DFT results

| Compound | Case | Method | Remark | Result |
|---|---|---|---|---|
| clean GaAs(110) | surface Ga atom (bonded to 3 As, and to Cl of the adsorbate; 0.2 Å below the adsorbate-free surface's top heavy atom) beside reacted SiHCl3 (split into Cl2HSi (on As) and Cl (on Ga)), coverage 0.74 × 10¹⁴ cm⁻² | HSE06 ΔSCF on r2SCAN+rVV10 geometries | its lab check passed, but had no case like this; other products may be lower | binding energy offset of the gallium 2p3/2 photoemission peak from the substrate's own peak 0.17 eV |
| hydroxyl-terminated beta-Ga2O3 (010) surface carrying 5.8 OH/nm² at terminal sites and 5.8 OH/nm² at bridging sites | surface Ga atom (bonded to 4 O, and to N of the adsorbate; 1.9 Å below the adsorbate-free surface's top heavy atom) beside the adsorbed product of the step O-Sn(NMe2)3* + H2O → O-Sn(NMe2)2(OH)* + HNMe2 (earlier: Sn(NMe2)4 binds at O-H and loses NMe2 as HNMe2), coverage 0.73 × 10¹⁴ cm⁻² | HSE06 ΔSCF on r2SCAN+rVV10 geometries | its lab check passed, but had no case like this; the product may have lower forms | binding energy offset of the gallium 2p3/2 photoemission peak from the substrate's own peak 0.05 eV |
| silanol-terminated SiO2 (α-cristobalite, (101) face) with 4.9 single ≡Si–OH sites per nm² | Ga atom (in CH5GaN; bonded to N and C, and to 2 O of the surface) of the adsorbed product of the step O-GaMe2* + NH3 → O-GaMe(NH2)* + CH4 (earlier: GaMe3 binds at O-H and loses Me as CH4), coverage 0.61 × 10¹⁴ cm⁻² | HSE06 ΔSCF on r2SCAN+rVV10 geometries | not checked against measurements; the product may have lower forms | Ga 2p3/2 binding energy shift relative to Ga bonded to 3 C in gas-phase trimethylgallium 0.58 eV |
| amorphous InGaZnO4 surface with OH at an areal density of 6.9 nm⁻² | surface Ga atom (bonded to 3 O, and to N of the adsorbate; 1.0 Å below the adsorbate-free surface's top heavy atom) beside reacted Zr(NEtMe)4 (turned into C12H33N4Zr (with H from the slab, on Ga and O)), coverage 0.43 × 10¹⁴ cm⁻² | PBEsol ΔSCF on r2SCAN+rVV10 geometries | its lab check passed, but had no case like this; one small patch, and a learned potential made the glass; the surface is metastable, as it has a lower form; other products may be lower | binding energy offset of the gallium 2p3/2 photoemission peak from the substrate's own peak 0.12 eV |